ordered Mg0.2Cd0.8Se in I-4, Co at an interstitial site by the study of a defect (r2SCAN+rVV10, against HSE06's band edges) -> defect's formation energy in mid-gap, under the growth that favours it 1.43 eV, interstitial's formation energy in mid-gap, from its element 1.43 eV